First-principles data

Task: estimate the rev-vdW-DF2 result for Ti(CH₃)(NH₃)Cl₃* dissociation into Ti(NH₃)Cl₃* and CH₃* on the N/Ti-terminated TiN(100) surface (remark: this method puts whole depositions too far uphill).
Answer: reaction energy E_rxn, non-interacting separate adsorbates 0.70 eV

Task: estimate the r2SCAN-D4//ωB97X-D3(BJ) result for MgI⁻ formation by electron attachment to gas-phase MgClI with loss of a neutral chlorine atom (remark: not checked against measurements).
Answer: thermochemical threshold at 0 K 3.10 eV

Task: estimate the optB88-vdW//r2SCAN+rVV10 result for the reaction [C4H9S]* + Ru(tmm)(CO)3 → [C4H9S]Ru(tmm)(CO)2* + CO (Ru(tmm)(CO)3 = tricarbonyl(trimethylenemethane)ruthenium) at a full inhibitor layer of diethyl sulfide (bound by Et2S → C4H9S* + ½ H2; 2.7 per nm²) on pristine Cu(111) (1.48 nm² supercell) (remark: not checked against measurements; the separated products may be too high).
Answer: reaction energy including product desorption, relative to the separated reactants 0.65 eV

Task: estimate the r2SCAN with spin–orbit coupling + Boltzmann transport with a constant mean free path result for LiAg2Al [Fm-3m] (r2SCAN structure) (remark: the same calculation in r2SCAN missed its lab check).
Answer: single-band carrier concentration at 295 K from the absolute value of the mean R_H 10.5 ×10²² cm⁻³ and carrier Hall mobility normalised to a mean free path of 1 nm at 295 K 0.673 cm² V⁻¹ s⁻¹

Q: What does RPBE//rev-vdW-DF2 give for CH₂CCC on Ru(10-15) (remark: the same calculation in rev-vdW-DF2 missed its lab check)?
A: The formation energy referenced to gas-phase CH₄ and H₂ is 5.25 eV.

Task: estimate the ωB97M-V//PBE0-D3(BJ) result for the gas-phase reaction Co(CH2CHCH2)(CO)3 → Co(CO)3 + CH2CHCH2 (remark: not checked against measurements; unsure, as CCSD(T) disagrees).
Answer: heat of reaction, ΔH, at 298 K 208.6 kJ/mol

Q: What does ωB97M-V//ωB97X-D3(BJ) give for the gas-phase ion-pair formation e⁻ + Ir(allyl)(CO)3 → Ir(CO)3⁻ + allyl⁺ + e⁻ (remark: not checked against measurements)?
A: The thermochemical threshold at 0 K is 8.48 eV.

Task: estimate the scalar-relativistic Hartree-Fock result for a free pair of neutral magnesium and tantalum atoms (CM-frame energies, classical scattering off the repulsive wall of the lowest electronic state found) (remark: not checked against measurements).
Answer: σ_m at 100 eV 3.88 Å², σ_m at 300 eV 2.25 Å², σ_m at 1000 eV 1.14 Å² and σ_m at 3000 eV 0.573 Å²

Q: What does r2SCAN with a full core hole give for an O atom (neighbours Ga at 1.91 Å (which has 5 O), In at 2.11 Å (5 O), In at 2.15 Å (6 O); 2.41 Å from the defect) at an O vacancy (charge 0; the missing O was bonded to 1 In and 3 Ga; nearest metals Ga at 1.8 Å, Ga at 2.3 Å, Ga at 2.3 Å, In at 2.4 Å and Ga at 3.6 Å) in amorphous InGaZnO4 (1 eV broadening, energy scale calibrated to ZnO's measured peak) (remark: not checked against measurements; a learned potential made the glass; it may ionize in a larger cell)?
A: The O K-edge XAS peak cross-section (1st of 5 peaks) is 0.96 Mb, the O K-edge XAS peak cross-section (peak 2 of 5) is 0.81 Mb, the O K-edge NEXAFS cross section at the 3rd of 5 maxima is 0.74 Mb, the O K-edge absorption cross section at the 4th of 5 peaks is 0.58 Mb and the O K-edge absorption cross section at the 5th of 5 peaks is 0.36 Mb.

Task: estimate the rev-vdW-DF2//r2SCAN+rVV10 result for the reaction aniline → NHPh* + H* (by N-H scission, opening one of the surface's Si-O bonds) on amorphous SiO2 with 4.1 OH per nm² (1.45 nm² cell) (remark: not checked against measurements; one patch of a glass that a learned potential made; the slab has a lower form).
Answer: ΔE_rxn (separated reactants → adsorbed products) -0.35 eV

Task: estimate the LDA on r2SCAN+rVV10 geometries result for the 180° domain wall on the (21-30) plane in wurtzite ZnSe (array of kinks spaced 2.5 cells apart on an IDB*, wall moves as the kinks move, +3% equibiaxial strain in the (0001) plane) (remark: not checked against measurements).
Answer: γ_DW 134.8 mJ/m² and areal energy barrier for rigid domain-wall motion by one step 76.7 mJ/m²

Task: estimate the rev-vdW-DF2 result for Hf(NMe2)4 adsorbed on bare W(110) (coverage 0.88 per nm², reacted: split into HfC8H23N4 (on W) and H (on W), 1 C-H bond opened) (remark: the same calculation in r2SCAN+rVV10 missed its lab check; other products may be lower).
Answer: adsorption energy with surface reaction, referenced to the gas-phase molecule (exothermic negative) -4.35 eV

Task: estimate the r²SCAN result for an O atom (bonded to 1 In, 1 Ga and 1 Zn; 3.64 Å from the defect) at an O vacancy (charge 0; the missing O was bonded to 1 Ga and 2 Zn; nearest metals Zn at 1.6 Å, Ga at 1.6 Å, Zn at 2.2 Å, Zn at 2.6 Å and Ga at 3.3 Å) in amorphous In-Ga-Zn oxide (In:Ga:Zn = 1:3:6) (remark: such values missed their lab check; a learned potential made the glass).
Answer: nuclear quadrupole coupling constant C_Q of ¹⁷O 5.00 MHz and quadrupole asymmetry parameter η 0.36

Q: What does HSE06-D3//r2SCAN+rVV10 give for Bi(OtBu)3 adsorbed on hydroxylated α-Al2O3(0001), with 15.3 bridging OH per nm² (molecular adsorption, coverage 0.73 nm⁻²) (remark: not checked against measurements)?
A: The adsorption energy (negative if bound) is -2.01 eV.

Q: What does r2SCAN with a full core hole give for an O atom (of a hydroxyl; neighbours Ga at 1.91 Å (which has 5 O), Ga at 1.95 Å (5 O); H at 0.978 Å; 0.98 Å from the defect) at interstitial H (charge +1; as a hydroxyl; nearest metals Ga at 2.4 Å, In at 2.5 Å, Ga at 2.5 Å, In at 2.6 Å and In at 3.3 Å) in amorphous In-Ga oxide (In:Ga = 3:1) (1 eV broadening, energy scale calibrated to ZnO's measured peak) (remark: not checked against measurements; a learned potential made the glass)?
A: The O K-edge XAS peak cross-section (1st of 3 peaks) is 1.38 Mb, the O K-edge XAS peak cross-section (peak 2 of 3) is 1.07 Mb and the O K-edge NEXAFS cross section at the 3rd of 3 maxima is 0.45 Mb.

Q: What does HSE06-D3(BJ)//r2SCAN+rVV10 give for the reaction Zn (adatom) + Ga (top layer) → Zn (top layer) + Ga (adatom) (an adatom's exchange into the top layer) on bare GaP(110) surface (1.25 nm² surface cell) (remark: not checked against measurements)?
A: The energy barrier is 1.40 eV and the reverse reaction barrier measured from an intermediate is 1.45 eV.

Q: What does r2SCAN+rVV10 give for one Sb atom on free-standing pristine monolayer 1H-MoTe2 (remark: not checked against measurements)?
A: The permeation barrier across the sheet, referenced to the landing site is 2.88 eV.

Q: What does B2GP-PLYP-D3(BJ)//ωB97X-D3(BJ) give for gaseous SiCl2BrI (name: bromodichloroiodosilane)?
A: The ionization energy without geometry relaxation is 10.02 eV and the AIE is 9.74 eV.

Q: What does r2SCAN+rVV10//rev-vdW-DF2 give for Mo(PF₂)₂(PF₃) on Mo(110) (remark: the same calculation in rev-vdW-DF2 missed its lab check; a ligand is bound by another atom than usual; some starts fell apart, so it may be short-lived)?
A: The formation energy w.r.t. Mo(s) + HF(g) + PH₃(g) + H₂(g) is -8.19 eV.

Task: estimate the LAK with a full core hole on r2SCAN geometries result for an O atom (of a hydroxyl; neighbours In at 2.21 Å (which has 6 O), In at 2.32 Å (6 O), In at 2.34 Å (5 O); H at 0.993 Å; 0.99 Å from the defect) at interstitial H (charge +1; as a hydroxyl; nearest metals In at 2.5 Å, Ga at 2.7 Å, In at 2.7 Å, In at 2.9 Å and Ga at 2.9 Å) in amorphous 2:1:2 indium-gallium-zinc oxide (remark: such values missed their lab check; a learned potential made the glass).
Answer: chemical shift of the O K absorption edge onset vs. the same atom with the defect absent 1.63 eV and O K-edge XAS spectral centroid relative to that of the same atom in the absence of the defect 1.08 eV

Task: estimate the HSE06 on r2SCAN+rVV10 geometries result for Ga- and F-doped o-ZrO₂ (Pca2₁), Ga on 12.5% of cation sites and F on 6.25% of anion sites (zero stress, single Zr₂₈Ga₄O₆₀F₄ SQS, lowest-energy unconstrained switching path found, 32 f.u. reversed).
Answer: calculated electronic band gap (at the transition state) 5.57 eV

Q: What does optB88-vdW//rev-vdW-DF2 give for the reaction AlH3(N(CH3)3)* → AlH2(N(CH3)3)* + H* on Ir(111) precovered with 11.6 F per nm² (surface cell area 1.03 nm²) (remark: the same calculation in rev-vdW-DF2 missed its lab check on clean surfaces' barriers; the saddle has no imaginary mode on a rigid slab; the clean surface's value is doubtful)?
A: The change in transition-state energy from the clean surface, with both energies relative to the gas is -2.32 eV.

Task: estimate the r2SCAN+rVV10//rev-vdW-DF2 result for the reaction AlH(N(CH3)2)2* → AlH(N(CH3)2)* + N(CH3)2* on Al-terminated RuAl(100) (remark: the same calculation in rev-vdW-DF2 missed its lab check).
Answer: activation energy (E_a) relative to the adsorbed reactant state 1.55 eV and apparent activation energy relative to the gas-phase reactant -2.05 eV

Q: What does r²SCAN give for Pca2₁ Hf₀.₅Zr₀.₅O₂ with 6.25% Ce on the cation sites (cell relaxed to zero stress, single Hf₁₅Zr₁₅Ce₂O₆₄ SQS, all units switched together through Pbcm, oxygen penetrating the cation planes) (remark: the same calculation in r2SCAN+rVV10 missed its lab check; real films switch at far lower fields)?
A: The intrinsic switching field from the maximum slope of the energy path, forward is 16.0 MV/cm and the theoretical intrinsic coercivity from the steepest slope of the polarization-reversal path, backward is 16.0 MV/cm.